Simulation summary

r²SCAN+U predicts that titanium orthosilicate [I4_1/amd] has a shear modulus of 108 GPa and a Young's modulus of 284 GPa.
r²SCAN predicts that Ca9In2O12 [P-1] has a shear modulus of 71 GPa and a Young's modulus of 176 GPa.
r²SCAN+rVV10 gives tetraarsenic pentasulfide [P2_1/m] a shear modulus of 9 GPa and a Young's modulus of 21 GPa.
r²SCAN gives Rb2Mg7Mo12O32 [R-3m] a shear modulus of 60 GPa and a Young's modulus of 157 GPa.
r²SCAN gives Sr2ZnTiO5 [Ima2] a shear modulus of 51 GPa and a Young's modulus of 133 GPa.
r²SCAN+rVV10 predicts that germanium [Cmcm] has a shear modulus of 42 GPa and a Young's modulus of 104 GPa. Experiment gives Ge (Fd-3m) a shear modulus of 54.8 GPa and a Young's modulus of 130 GPa.
r²SCAN predicts that TiNb2B6 [R-3m] has a shear modulus of 238 GPa and a Young's modulus of 552 GPa.
r²SCAN+rVV10 predicts that Ti5Os8Sn3 [Pm-3m] has a shear modulus of 143 GPa and a Young's modulus of 364 GPa.